BaTi5O11 (space group P21/c), C on O's site, site 4e at 0.21 0.57 0.67, in the growth that favours it most by r2SCAN with HSE06 band edges (remark: further charges may be stable) → formation energy with Fermi level at valence band top (charge +4) -8.90 eV, formation energy with Fermi level at valence band top (charge +2) -2.00 eV, formation energy with Fermi level at valence band top (charge +1) 1.21 eV, formation energy with Fermi level at valence band top (charge 0) 4.43 eV, formation energy with Fermi level at valence band top (charge -1) 7.70 eV, formation energy with Fermi level at valence band top (charge -2) 10.91 eV
half-Heusler hafnium nickel tin (space group No. 216), indium incorporated on the tin sublattice (In_Sn), at the chemical potential limit most favorable to the defect by r2SCAN with HSE06 band edges → formation energy with Fermi level at valence band top (charge 0) 0.43 eV, formation energy with Fermi level at valence band top (charge -1) 0.46 eV
Ba₃Sn₂P₄ (space group No. 14), vacancy on the tin sublattice (V_Sn), Wyckoff site 4e at 0.35, 0.62, 0.41, growth conditions giving the lowest defect formation energy by r2SCAN+rVV10 with HSE06 band edges (remark: further charges may be stable) → formation energy with Fermi level at valence band top (charge -3) 5.29 eV, formation energy with Fermi level at valence band top (charge -4) 6.62 eV
W₂MoSe₂S₄ (space group No. 187), vacancy on the tungsten sublattice (V_W), at the chemical potential limit most favorable to the defect by r2SCAN+rVV10 with HSE06 band edges (remark: further charges may be stable) → formation energy with Fermi level at valence band top (charge 0) 4.66 eV, formation energy with Fermi level at valence band top (charge -1) 5.01 eV, formation energy with Fermi level at valence band top (charge -2) 5.95 eV, formation energy with Fermi level at valence band top (charge -3) 6.80 eV
Ag₂MgSiS₄ (space group No. 82), aluminum incorporated on the silicon sublattice (Al_Si), at the chemical potential limit most favorable to the defect by r2SCAN with HSE06 band edges → formation energy with Fermi level at valence band top (charge 0) 1.37 eV, formation energy with Fermi level at valence band top (charge -1) 1.66 eV
BaGa₂Ge₂O₈ (space group No. 14), magnesium incorporated on the gallium sublattice (Mg_Ga), Wyckoff site 4e at 0.43, 0.08, 0.73, growth conditions giving the lowest defect formation energy by r2SCAN with HSE06 band edges (remark: further charges may be stable) → formation energy with Fermi level at valence band top (charge 0) 1.80 eV, formation energy with Fermi level at valence band top (charge -1) 3.86 eV
GeSi3O8 (space group P3221), Si on Ge's site, in the growth that favours it most by r2SCAN with HSE06 band edges (remark: further charges may be stable; Its formation energy is below zero at every Fermi level, so either the crystal takes up this defect in bulk, or a competing phase that would limit it isn't listed) → formation energy with Fermi level at valence band top (charge 0) -0.42 eV
Ag₂Ga₂Te₃Se (space group No. 5), hydrogen interstitial defect (Hᵢ), at the chemical potential limit most favorable to the defect by r2SCAN+rVV10 with HSE06 band edges → formation energy with Fermi level at valence band top (charge +1) 1.10 eV, formation energy with Fermi level at valence band top (charge -1) 2.51 eV